Computed values

bimolecular gas-phase exchange VOCl₃ + SiH(CH₃)₃ → VH(O)Cl₂ + SiCl(CH₃)₃ by ωB97X-D3(BJ) => distance between the V and Cl atoms of the reacting bond in the first reactant 2.12 angstrom, BO_Mayer(V–Cl) of the reacting bond in reactant 1 1.12, Hirshfeld charge of V in the first reactant 0.45 e, reacting Si-H bond distance in reactant 2 1.49 angstrom, MBO(Si–H) for the reacting bond in the second reactant 0.94, net atomic charge of Si in the second reactant from Hirshfeld analysis 0.36 e
gas-phase formation of V(SiCl₃)Cl₃ and HCl from VCl₄ and SiHCl₃ by silylation by ωB97X-D3(BJ) => distance between the V and Cl atoms of the reacting bond in the first reactant 2.12 angstrom, BO_Mayer(V–Cl) of the reacting bond in reactant 1 1.20, Hirshfeld charge of V in the first reactant 0.34 e, reacting H-Si bond distance in reactant 2 1.47 angstrom, MBO(H–Si) for the reacting bond in the second reactant 0.94